thiospinel CuV₂S₄
functional: vdW-DF2
spin moment of Cu: 0.09 μB
spin moment of V: 1.44 μB

trippkeite CuAs₂O₄
functional: PBE+D3
spin moment of Cu: 0.62 μB

type-a KCuF₃
functional: PBE+D3
spin moment of Cu: 0.60 μB
expt.: ordered moment 0.54 μB (tetragonal D4h^18, for Cu, 4.2 K)

BaCuB₂O₅ (C2, No. 5)
functional: r2SCAN+rVV10
spin moment of Cu: 0.67 μB